Formula; Symmetry; Theory; Remark; Computed minimum direct band gap [eV]
Dy2O2Te; I4/mmm, #139; HSE06; 4f levels left out; 3.00